Computed values

[r2SCAN] Heusler MgNi2Sb: phonon-limited resistivity at 300 K = 19.5 μΩ cm